Within ωB97X-D3(BJ), the oxidative addition reaction Ru(CO)4 + PH3 → RuH(PH2)(CO)4 in the gas phase is found to have a reaction entropy ΔS_r (298 K, 1 bar) of -152.7 J/(mol K) and a ΔZPE_rxn of 9.2 kJ mol⁻¹.
the gas-phase reaction Zr(N(CH3)2)4 + Al(CH3)3 → Zr(N(CH3)2)3(CH3) + Al(N(CH3)2)(CH3)2 was studied in ωB97X-D3(BJ), where its reaction entropy ΔS_r (298 K, 1 bar) equals -7.6 J/(mol K) and its ΔZPE_rxn equals 4.4 kJ mol⁻¹.
Within ωB97X-D3(BJ), the gas-phase reaction HfCl4 + SiH(OSiH3)3 → HfHCl3 + SiCl(OSiH3)3 (second reactant: a molecular model of a hydride; surface modeled: silica) is found to have a reaction entropy ΔS_r (298 K, 1 bar) of 23.4 J/(mol K).
the vapor-phase oxidative insertion of the acetylacetonate complex Cu(acac) into HI yielding CuH(acac)I (acac: acetylacetonate) was studied in ωB97X-D3(BJ) (remark: a species has a lower, rearranged form; a species is a high-lying triplet, not what would really form), where its reaction entropy ΔS_r (298 K, 1 bar) equals -116.1 J/(mol K) and its ΔZPE_rxn equals -3.6 kJ mol⁻¹.
the gas-phase reaction Mo(MeCp)(CO)(NO) + SiH(OSiH3)3 → MoH(Si(OSiH3)3)(MeCp)(CO)(NO) (second reactant: a molecular model of a hydride; surface modeled: silica) was studied in ωB97X-D3(BJ) (remark: the bond is only partly broken in the product), where its reaction entropy ΔS_r (298 K, 1 bar) equals -206.6 J/(mol K) and its ΔZPE_rxn equals 3.5 kJ mol⁻¹.
Within ωB97X-D3(BJ), the WOCl3 + GeH3Cl abstraction channel of the gas-phase WOCl4 + GeH3 reaction is found to have a reaction entropy ΔS_r (298 K, 1 bar) of 30.7 J/(mol K) and a ΔZPE_rxn of 6.3 kJ mol⁻¹.
Within ωB97X-D3(BJ), the gas-phase protolysis Al(NH2)Cl2 + NH3 → Al(NH2)2Cl + HCl is found to have a reaction entropy ΔS_r (298 K, 1 bar) of -2.1 J/(mol K) and a ΔZPE_rxn of -9.7 kJ mol⁻¹.
the gas-phase protolysis TaH3Cp2 + CH3SH → TaH2(CH3S)Cp2 + H2 was studied in ωB97X-D3(BJ), where its reaction entropy ΔS_r (298 K, 1 bar) equals -51.1 J/(mol K) and its ΔZPE_rxn equals -8.3 kJ mol⁻¹.
the gas-phase oxidative addition Ir(EtCp)(CO) + H2O → IrH(EtCp)(OH)(CO) was studied in ωB97X-D3(BJ), where its reaction entropy ΔS_r (298 K, 1 bar) equals -171.1 J/(mol K) and its ΔZPE_rxn equals 6.4 kJ mol⁻¹.
the gas-phase abstraction Sc(acac)3 + OH → Sc(CH3C(O)CHC(CH2)O)(acac)2 + H2O (acac: acetylacetonate) was studied in ωB97X-D3(BJ), where its reaction entropy ΔS_r (298 K, 1 bar) equals 17.8 J/(mol K) and its ΔZPE_rxn equals -1.5 kJ mol⁻¹.
the exchange reaction RuHF4(g) + SiH4(g) → RuH2F3(g) + SiH3F(g) was studied in ωB97X-D3(BJ) (remark: a species has a lower, rearranged form; a species is a high-lying doublet, not what would really form), where its reaction entropy ΔS_r (298 K, 1 bar) equals 22.9 J/(mol K) and its ΔZPE_rxn equals 5.7 kJ mol⁻¹.
Within PBE0-D3(BJ), the gas-phase reaction In(Me-amd)3 + H2O → In(OH)(Me-amd)2 + HMe-amd (Me-amd: N,N'-dimethylacetamidinato) (remark: not checked against measurements) is found to have a ΔrS(298 K, 1 bar) of 53 J/(mol K).
Within ωB97X-D3(BJ), the homogeneous gas reaction MoOCl3 + SiH2Cl2 → Mo(SiH2ClO)Cl4 (addition route) is found to have a reaction entropy ΔS_r (298 K, 1 bar) of -180.6 J/(mol K) and a ΔZPE_rxn of 5.4 kJ mol⁻¹.
Within ωB97X-D3(BJ), the gas-phase abstraction Rh(EtCp)(cod) + CH3 → Rh(cyclo[C(CH2CH2)CHCHCHCH])(cod) + CH4 (cod: 1,5-cyclooctadiene) is found to have a reaction entropy ΔS_r (298 K, 1 bar) of 3.1 J/(mol K) and a ΔZPE_rxn of -0.3 kJ mol⁻¹.
the gas-phase reaction Hf(N(CH3)2)4 + C6H5OH → Hf(OC6H5)(N(CH3)2)3 + HN(CH3)2 (second reactant: a molecular model of a phenolic hydroxyl; surface modeled: an oxidised carbon mask, or a resist) was studied in ωB97X-D3(BJ), where its reaction entropy ΔS_r (298 K, 1 bar) equals -5.6 J/(mol K) and its ΔZPE_rxn equals 3.7 kJ mol⁻¹.
the gas-phase reaction La(OMe)3 + NH3 → La(NH2)(OMe)2 + MeOH was studied in PBE0-D3(BJ) (remark: not checked against measurements), where its ΔrS(298 K, 1 bar) equals 17 J/(mol K).
the exchange reaction InF3(g) + SnCl4(g) → InClF2(g) + SnCl3F(g) was studied in ωB97X-D3(BJ), where its reaction entropy ΔS_r (298 K, 1 bar) equals 20.4 J/(mol K) and its ΔZPE_rxn equals 0.5 kJ mol⁻¹.
Within ωB97X-D3(BJ), the exchange reaction HfI4(g) + BCl3(g) → HfClI3(g) + BCl2I(g) is found to have a reaction entropy ΔS_r (298 K, 1 bar) of 27.9 J/(mol K) and a ΔZPE_rxn of -0.8 kJ mol⁻¹.
Within ωB97X-D3(BJ), the oxidative addition reaction Rh(CH2CHCH2)(CO)2 + N2H4 → Rh(CH2CHCH2)(NH2)2(CO)2 in the gas phase (remark: a species has a lower, rearranged form) is found to have a reaction entropy ΔS_r (298 K, 1 bar) of -164.8 J/(mol K) and a ΔZPE_rxn of -0.6 kJ mol⁻¹.
Within ωB97X-D3(BJ), the exchange reaction WO2Cl2(g) + In(CH3)3(g) → WO2(CH3)Cl(g) + In(CH3)2Cl(g) is found to have a reaction entropy ΔS_r (298 K, 1 bar) of -2.1 J/(mol K) and a ΔZPE_rxn of 2.7 kJ mol⁻¹.
the gas-phase reaction HfCp2Cl2 + cyclo[OSiH2OSiH2OSiH2] → Hf(OSiH2OSiH2OSiH2(cyclo[CHCHCHCHCH]))CpCl2 (second reactant: a molecular model of a siloxane ring of three Si; surface modeled: silica) was studied in ωB97X-D3(BJ), where its reaction entropy ΔS_r (298 K, 1 bar) equals -141.7 J/(mol K) and its ΔZPE_rxn equals -4.1 kJ mol⁻¹.
Within ωB97X-D3(BJ), Zr(CH3O)3Cl + CH3OH → Zr(CH3O)4 + HCl (gas-phase protonolysis) is found to have a reaction entropy ΔS_r (298 K, 1 bar) of -16.4 J/(mol K) and a ΔZPE_rxn of -13.1 kJ mol⁻¹.
the exchange reaction ScBr3(g) + In(CH3)3(g) → Sc(CH3)Br2(g) + In(CH3)2Br(g) was studied in ωB97X-D3(BJ), where its reaction entropy ΔS_r (298 K, 1 bar) equals 14.8 J/(mol K) and its ΔZPE_rxn equals -2.4 kJ mol⁻¹.
the oxidative addition reaction PtCl2(CO)2 + HBr → PtHBrCl2(CO)2 in the gas phase was studied in ωB97X-D3(BJ), where its reaction entropy ΔS_r (298 K, 1 bar) equals -131.2 J/(mol K) and its ΔZPE_rxn equals 8.4 kJ mol⁻¹.
Within ωB97X-D3(BJ), the vapor-phase conversion of RuCl4 to Ru(CH3N(CH3)NH)Cl3 by protonolysis with (CH3)2NNH2 (byproduct HCl) (remark: a ground state's spin is unsure) is found to have a reaction entropy ΔS_r (298 K, 1 bar) of -31.4 J/(mol K) and a ΔZPE_rxn of -7.8 kJ mol⁻¹.
Within ωB97X-D3(BJ), the gas-phase oxidative addition Rh(C2H4)2(acac) + N2H4 → Rh(C2H4)2(acac)(NH2)2 (acac: acetylacetonate) is found to have a reaction entropy ΔS_r (298 K, 1 bar) of -148.8 J/(mol K) and a ΔZPE_rxn of -2.3 kJ mol⁻¹.
the gas-phase oxidative addition Ir(acac)(cod) + CH3CH2I → Ir(C2H5)(acac)(cod)I (acac: acetylacetonate, cod: 1,5-cyclooctadiene) was studied in ωB97X-D3(BJ), where its reaction entropy ΔS_r (298 K, 1 bar) equals -200.8 J/(mol K) and its ΔZPE_rxn equals 10.3 kJ mol⁻¹.
Within ωB97X-D3(BJ), the gas-phase abstraction from the aluminum complex Al(N(CH3)2)3 by O, yielding Al(CH3NCH2)(N(CH3)2)2 and OH is found to have a reaction entropy ΔS_r (298 K, 1 bar) of 45.1 J/(mol K) and a ΔZPE_rxn of -14.5 kJ mol⁻¹.
the gas-phase protolysis Si(CH3)3(N(CH3)2) + CH3CH2OH → Si(CH3)3(OCH2CH3) + HN(CH3)2 was studied in ωB97X-D3(BJ), where its reaction entropy ΔS_r (298 K, 1 bar) equals 0.6 J/(mol K) and its ΔZPE_rxn equals 2.2 kJ mol⁻¹.
the Ir(CO)4 + NH3 abstraction channel of the gas-phase IrH(CO)4 + NH2 reaction was studied in ωB97X-D3(BJ), where its reaction entropy ΔS_r (298 K, 1 bar) equals -2.8 J/(mol K) and its ΔZPE_rxn equals 17.2 kJ mol⁻¹.
Within ωB97X-D3(BJ), the gas-phase abstraction Ir(Me-amd)(CO)2 + NH2 → Ir(CH3NC(CH2)NCH3)(CO)2 + NH3 (Me-amd: N,N'-dimethylacetamidinate) is found to have a reaction entropy ΔS_r (298 K, 1 bar) of -4.5 J/(mol K) and a ΔZPE_rxn of 4.5 kJ mol⁻¹.
Within ωB97X-D3(BJ), TaBr3I2 + HI → TaBr2I3 + HBr (gas-phase protonolysis) is found to have a reaction entropy ΔS_r (298 K, 1 bar) of -10.7 J/(mol K) and a ΔZPE_rxn of 1.3 kJ mol⁻¹.